Calculated properties

[DFT (PBEsol)] Ni3O4 (Cmmm) (remark: not the ground state; doubtful): mean atomic volume = 9.3 A^3/atom